compound & system & method & remark & shortest F-Si distance from the solute [Å] & shortest F-Sc distance from the solute [Å] & Bader charge of the F solute [e] & Voronoi polyhedral volume of the F solute atom [Å³] \\
\hline
interstitial F at the coincidence interface of Al3Sc(111) with Si-terminated 3C-SiC(111) & most stable solute position, Γ = 1/1.16 atoms/nm², 4:13 interface supercell, twisted by 13.9°, SiC lattice strained 4.1% and 4.1% & DFT-r2SCAN & an idealized interface, with no sites tried inside the SiC & 1.59 & 1.92 & -0.93 & 14.5 \\